With r²SCAN+rVV10, we obtain for wurtzite AlN with Sr on 8.33% of the cation sites and Ge on 8.33% of the cation sites (stress-free, one quasi-random Al40Sr4Ge4N48 cell) a mean Al bond length of 1.899 Å and a mean Sr bond length of 2.349 Å.
Calculations on Cu on the Zr site in monoclinic ZrO2 (P21/c, #14) (charge -1, atom: O with 1 Cu at 1.82 Å and 2 Zr at 2.06 to 2.19 Å, 1.8 Å from the defect) with r²SCAN ΔSCF (remark: such values missed their lab check; the ground state's spin is unsure) yield an O 1s core-level shift relative to the same site in the perfect crystal of -0.17 eV, an O 1s core-level shift with respect to the site-averaged pristine bulk value of -0.39 eV, an O 1s initial-state CLS vs. the equivalent site in defect-free bulk of 0.33 eV and a ΔEB(O 1s) due to final-state effects (vs. the same site in the pristine host) of -0.50 eV.
Calculations on a defect pair of F on the O site and Ti on the Hf site in monoclinic HfO2 (charge 0, spin 1/2, on the O site with 3 Hf at a mean 2.08 Å, about C1 symmetry, nucleus: O with 1 Ti at 2.12 Å and 3 Hf at 2.12 to 2.22 Å, 2.12 Å from the atom with the most spin) with PBEsol on HSE06 geometries yield a Fermi contact hyperfine coupling a_iso of ¹⁷O of 3.02 MHz, a ¹⁷O dipolar hyperfine coupling T (A∥ = a_iso + 2T) of -1.49 MHz, a ¹⁷O quadrupole coupling constant of -0.98 MHz and a ∫(ρ↑ − ρ↓) dV over the atom's Voronoi cell of 0.011 electrons.
Calculations on Si2H6* → SiH3SiH2* + H* over RuSi(110) in the CsCl structure type, Ru/Si-terminated, carrying 6.2 CO/nm² (0.97 nm² surface supercell) with harmonic transition-state theory on r²SCAN+rVV10//rev-vdW-DF2 (remark: the same calculation in rev-vdW-DF2 missed its lab check on clean surfaces' barriers; the saddle has no imaginary mode on a rigid slab) yield a common logarithm of the rate constant of the back reaction in s⁻¹ per site, at 300 °C and unit coverages of 2.2.
Calculations on an F atom (bonded to C, and to Ti of the surface) of intact adsorbed CH3F on clean TiN(100) surface (coverage 0.86 × 10¹⁴ cm⁻²) with RPBE ΔSCF on r²SCAN+rVV10 geometries (remark: not checked against measurements) yield a BE(F 1s) + Φ(adsorbate-free surface) − BE(F 1s, F bonded to C in CH3F gas) of -2.42 eV.
Calculations on Sb on the Ti site in tetragonal TiAl3 (I4/mmm, #139) with PBEsol on r²SCAN geometries (remark: not checked against measurements) yield a Sb impurity formation energy, referenced to bulk Sb and bulk Ti of 3.32 eV.
With LAK on r²SCAN geometries, we obtain for a Ga atom (bonded to 5 O; to 4 O without the defect; 2.98 Å from the defect) at interstitial H (charge -1; as a hydroxyl; nearest metals Ga at 2.4 Å, In at 2.7 Å, Ga at 2.8 Å, Ga at 3.0 Å and Ga at 3.0 Å) in amorphous In-Ga-Zn oxide (In:Ga:Zn = 3:2:1) (remark: such values missed their lab check; a learned potential made the glass; metals trap two of the electrons, and in HSE06 such forms are almost never as stable as charge +1) a ⁷¹Ga quadrupole coupling C_Q (eQV_zz/h) of 12.1 MHz.
Calculations on a surface O atom (bonded to Mo of the adsorbate; 3.0 Å above the adsorbate-free surface's top heavy atom) beside reacted MoF6 (split into F5MoO (with O from the slab, on In) and F (on In)) on fluorinated bixbyite In2O3(111), with 3.4 bridging F per nm² (coverage 0.56 per nm²) with r²SCAN ΔSCF on r²SCAN+rVV10 geometries (remark: its lab check passed, but had no case like this; other products may be lower; less sure, as electrons probably drifted into a level that the hole pulls down) yield a BE(O 1s) relative to E_vac of the surface prior to adsorption (single-line experimental calibration) of 537.59 eV, a ΔEB(O 1s) relative to the substrate line of 2.20 eV and a final-state term of ΔEB(O 1s) relative to the substrate peak of 0.17 eV.
Calculations on cleavage along the (111) plane of cubic PbTe (Fm-3m, #225) (stepped cut, 4.62 × 8.00 Å cell) with HSE06 on r²SCAN geometries (remark: not checked against measurements; may depend on the slab's thickness) yield a relaxed work of separation W_sep for the lowest-energy structure found with r2SCAN (both surfaces combined) of 0.603 J/m^2.
Calculations on an N atom (in H3N2; bonded to 2 H and N, and to Ag of the surface) of the adsorbed product of the step N2H4 → NHNH2* + H* (N2H4 dissociates at a bond to H) on bare Ag(111) slab (coverage 0.87 × 10¹⁴ cm⁻²) with r²SCAN ΔSCF on r²SCAN+rVV10 geometries (remark: the product may have lower forms) yield a N 1s binding energy (referenced to the Fermi level, calibrated to one measured line) of 399.88 eV.
With transition-state theory on r²SCAN+rVV10, we obtain for the reaction Hf-O + H2 → Hf-H + H-O of one molecule with one Hf-O bond in a-Hf2Si2O5N2 (at one 1.96 Å bond picked for a low transition state, with the attacked Hf bonded to 4 O and 2 N, and the leaving O to 1 Si and 1 Hf at an angle of 131° to the bond) (remark: not checked against measurements; a learned potential made the glass; the search is unsure in glasses with a metal; the attacked bond doesn't fully break; no tunnelling or back reaction) a lg k at 400 °C (rate constant k in s⁻¹, reactant molecule already beside the bond) of 7.5, a log10(r/s⁻¹) for the per-bond rate r at 400 °C and an equilibrium gas pressure of 1 bar of -1.4, a lg k at 900 °C (rate constant k in s⁻¹, reactant molecule already beside the bond) of 9.5 and a log10(r/s⁻¹) for the per-bond rate r at 900 °C and an equilibrium gas pressure of 1 bar of 1.9.
With r²SCAN+rVV10, we obtain for the band of the O-H stretch of hydrogen-bonded OH bonded to Si (the lower in wavenumber of 2 such; one mode per cell) at the reacting site after the step (O)2Hf(NEtMe)2* + H2O → (O)2Hf(NEtMe)(OH)* + HNEtMe (earlier: Hf(NEtMe)4 binds at O-H and loses NEtMe as HNEtMe, then the grafted group loses NEtMe as HNEtMe to another O-H) on amorphous SiO2 with 4.1 OH per nm² (1.5 nm² cell) (remark: such values missed their lab check in r2SCAN+rVV10; one small patch, and a learned potential made the glass; the product may have lower forms; rough for a hydrogen-bonded group) a Morse-corrected vibrational frequency of 3057 cm⁻¹.
With HSE06 on r²SCAN geometries, we obtain for an In atom (bonded to 5 O at 2.06 to 2.23 Å) in amorphous In-Ga-Zn oxide (In:Ga:Zn = 1:3:6) (defect-free, quenched sample 5) (remark: such values missed their lab check, which had only other elements; a learned potential made the glass) a ¹¹⁵In C_Q of -159 MHz.
Calculations on Ir on the Sn site in rutile SnO2 (charge +2, spin 1/2, about D2h symmetry, nucleus: O with 3 Sn at 2.05 to 2.08 Å, 3.8 Å from the atom with the most spin, mean of 4 alike) with r²SCAN on HSE06 geometries yield a ¹⁷O quadrupole coupling constant of 6.43 MHz and a ∫(ρ↑ − ρ↓) dV over the atom's Voronoi cell of 0.008 electrons.
With rev-vdW-DF2, we obtain for the reaction Rh(acac)(cod)* + O* → Rh(CH3C(O)CHC(CH2)O)(cod)* + OH* on Rh(211) precovered with 7.9 O per nm² (1.78 nm² cell, acac: acetylacetonate, cod: 1,5-cyclooctadiene) (remark: this method missed its lab check on clean surfaces' barriers; the barrier may be too high, as the path starts above the reactants' lowest state; the layer rearranges into a higher form than its reference, and a lower one may exist; the clean surface was searched harder than the layer; it binds differently on the clean surface; the clean surface's cell may differ in width) an ETS(covered) − ETS(clean), both relative to the gas phase of 3.45 eV.
Calculations on the F-43m phase of ZnTe with Sb-for-Te substitution at 6.25% of the Te positions (doping level 1.1×10²¹ cm⁻³) (periodically repeated neutral impurity, at the pure host's r2SCAN+rVV10 lattice constants, SOC not included) with LAK on r²SCAN geometries (remark: not checked against measurements) yield a spectral weight retained by the unfolded band at EF of 65 %, a Sb contribution to the band at the Fermi level of 21 % and a projected weight of the undoped band on the atom to be replaced, at the Fermi surface of 5.1 %.
Calculations on a Si atom (bonded to 2 H and 2 N, and to 2 Cu of the surface) of intact adsorbed SiH2(NEt2)2 on bare Cu(111) slab (coverage 0.67 × 10¹⁴ cm⁻²) with r²SCAN ΔSCF on r²SCAN+rVV10 geometries (remark: its lab check passed, but had no case like this) yield a Si 2p3/2 binding energy (referenced to the Fermi level, calibrated to one measured line) of 100.73 eV.
Calculations on the reaction Si-C + HCl → Si-Cl + H-C of one molecule with one Si-C bond in amorphous SiOCN with 11 at.% H (Si40O40N18C10H14 model) (at one 1.98 Å bond picked for a low product, with the attacked Si bonded to 2 O, 1 N and 1 C, and the leaving C to 2 H and 2 Si at angles of 97°, 109° and 140° to the bond) with r²SCAN+rVV10 (remark: not checked against measurements; the glass is a bond-switching model) yield an energy of the pre-reaction complex relative to the gas-phase molecule and the bare glass of -0.56 eV.
With r2SCAN meta-GGA, we obtain for an O atom (bonded to 1 In and 2 Ga; 3.39 Å from the defect) (the lower in coupling of 2 such) at interstitial H (charge -1; as a hydroxyl; nearest metals Ga at 2.6 Å, Ga at 2.6 Å, Ga at 2.7 Å, Ga at 2.8 Å and Ga at 3.0 Å) in a-In-Ga-O (cation ratio In:Ga = 1:5) (remark: such values missed their lab check; a learned potential made the glass; metals trap two of the electrons, and in HSE06 such forms are almost never as stable as charge +1; includes a lasting rearrangement of the glass) a ¹⁷O NMR quadrupolar coupling parameter C_Q of 4.24 MHz and a quadrupole asymmetry parameter η of 0.48.
Calculations on gallium and phosphorus co-doped tetragonal-phase Hf0.5Zr0.5O2 (P42/nmc), at 9.38% and 9.38% of cation sites, respectively (unstressed, disorder represented by a single Hf13Zr13Ga3P3O64 quasirandom cell) with r²SCAN+rVV10 (remark: not checked against measurements; the tetragonal cell is distorted, and is tetragonal only on average) yield a bulk modulus K (VRH) of 198 GPa and a Hill-averaged shear modulus of 64 GPa.
Calculations on a freestanding 0.43 nm thick membrane with (10-11) surface orientation, made of hexagonal TaSi2 (P6222, #180) (11 atomic planes, both surfaces truncated at the Si plane 0.67 Å above the next Si plane, current in the [11-2-3] direction at 300 K) with RPBE on rescaled r²SCAN geometries (remark: not checked against measurements; functionals differ widely on its moments) yield a ballistic conductance divided by width (Gb/W) of 1.67 G₀/nm, a ballistic conductance per unit area of 0.299 ×10¹⁵ S/m², a ratio of ballistic conductance per cross-sectional area to that of the bulk of 0.805, a conductivity normalised by its bulk value at the same constant τ of 0.313 and a majority-spin ballistic conductance fraction G_maj/(G_maj + G_min) of 50 %.
With rev-vdW-DF2, we obtain for the reaction CH2CHCHCH2* → CH2CHCHCH* + H* on Hf/N-terminated HfN(100) (remark: not checked against measurements) a ΔEr (each adsorbed species calculated separately) of 0.84 eV.
Calculations on interstitial Mn in ordered Hf0.5Zr0.5O2 (P-1, #2) (ordered alloy, elemental reference states for all atomic chemical potentials) with HSE06 hybrid DFT (remark: a lower state may be missing; a hybrid suits this metal reservoir poorly; not checked against measurements) yield a formation energy (EF = Eg/2) of 0.47 eV, a most stable charge state with the Fermi level at midgap of 2 e, an energy of formation for net charge +4 with the electron chemical potential at the VBM of -7.48 eV, an energy of formation for net charge +3 with the electron chemical potential at the VBM of -7.23 eV, an energy of formation for net charge +2 with the electron chemical potential at the VBM of -4.98 eV and an energy of formation for net charge +1 with the electron chemical potential at the VBM of -0.99 eV.
With RPBE//rev-vdW-DF2, we obtain for Ru(acac)2(CO)2* → Ru(acac)(CO)2* + acac* on Ru(10-15) with 5.9 NH nm⁻² preadsorbed (1.69 nm² cell, acac: acetylacetonate) (remark: the layer rearranges into a higher form than its reference, and a lower one may exist; the search may have missed a lower arrangement of the layer; DFT didn't follow the whole path; the reactant is unbound in this method, so this means little) an activation energy (Ea) relative to the adsorbed reactant state of 1.09 eV.
With r2SCAN meta-GGA, we obtain for an O atom (bonded to 3 Ga; 2.65 Å from the defect) at interstitial H (charge -1; as a hydroxyl; nearest metals Ga at 2.4 Å, Ga at 2.6 Å, Zn at 2.7 Å, Ga at 2.8 Å and Ga at 2.8 Å) in a-Ga-Zn-O (cation ratio Ga:Zn = 1:1) (remark: not checked against measurements; a learned potential made the glass; metals trap two of the electrons; without the cell's charged background, about 0.2 eV higher per unit of positive charge; with the core hole its sign may differ) an initial-state chemical shift of the O 1s binding energy from its mean in the defect-free film of 0.55 eV and an initial-state O 1s core-level shift (CLS) from the same atom's binding energy in the pristine structure of -0.07 eV.
Calculations on one impact of a neutral 35 eV Ar atom on pristine (100)-oriented Si0.5Ge0.5 surface with p(2×2)-ordered asymmetric dimers (at normal incidence, lateral offsets 0.80 Å from Ge at the top and 1.81 Å from Ge 1.5 Å down from the top, surface at 0 K, at F_max on the projectile) with RPBE on r²SCAN geometries (remark: not checked against measurements; one trajectory, not a mean) yield a potential energy V (zero for the slab at rest with the projectile far away) of 16.05 eV.
Calculations on Re on the Zn site in ZnO (charge +2, spin 3/2, about Cs symmetry, nucleus: O with 1 Re at 1.92 Å and 3 Zn at 2.03 to 2.15 Å, 1.92 Å from the atom with the most spin) with r²SCAN on HSE06 geometries (remark: in a test radical the isotropic part was over 25% off the all-electron value) yield a Fermi contact hyperfine coupling a_iso of ¹⁷O of -6.30 MHz and a ¹⁷O dipolar hyperfine coupling T (A∥ = a_iso + 2T) of -3.81 MHz.
With r2SCAN meta-GGA, we obtain for Ag diffusion along the coincidence interface of Cu(111) with Ti(0001) (matched at 4:3 surface cells, rotated by 30°, Ti strained by -0.6% and -0.6%) (remark: this method missed its lab check; an idealized interface) a diffusion activation energy along [-101], including any defect formation of 1.39 eV and a diffusion activation energy along [1-21], including any defect formation of 1.39 eV.
With HISS, we obtain for nitrogen substituting for oxygen near the interface of amorphous Al2O3 on amorphous InGaZnO4 (a-InGaZnO4 side, 1.8 Å from interface 2, local coordination 2 In + 2 Zn) (remark: one site in one model; one charge is only metastable; the glass itself may hold the carrier; includes a wider rearrangement of the stack; not converged with the cell's size; an unsure charge correction; the same calculation in HSE06 missed its lab check) an ε(+3/+2) − E_VBM, a-InGaZnO4 of 3.85 eV.
Calculations on gaseous Se(CF3)Cl (name: chloro(trifluoromethyl)selenium) with binary-encounter-Bethe (BEB) theory on G0W0 levels//ωB97X-D3(BJ) (remark: not checked against measurements) yield a σ_ion (total, electron impact, 70 eV) of 11.6 Å², a σ_ion (total, electron impact, 100 eV) of 11.7 Å², a σ_ion (total, electron impact, 200 eV) of 9.81 Å², a σ_ion (total, electron impact, 500 eV) of 6.06 Å² and a σ_ion (total, electron impact, 1000 eV) of 3.76 Å².
Calculations on Bi on the Cd site in hawleyite (CdS) (under the most favourable growth conditions for the dopant, Δμ_Bi = 0 eV and Δμ_Cd = -0.91 eV relative to the elemental phases) with r²SCAN with HSE06 band edges (remark: not checked against measurements) yield an energy of formation for net charge +2 with the electron chemical potential at the VBM of -0.66 eV, an energy of formation for net charge +1 with the electron chemical potential at the VBM of -0.70 eV and a formation energy (EF = Eg/2) of 0.36 eV.
Calculations on Sc on W's site in WC (P-6m2) (rich limits set by the pure elements or spontaneous vacancies, ignoring other compounds) with r2SCAN meta-GGA (remark: not checked against measurements; may not be converged with the cell's size) yield a solution energy of Sc under W-rich conditions, relative to bulk Sc of 1.74 eV and a solution energy of Sc under C-rich conditions, relative to bulk Sc of 1.28 eV.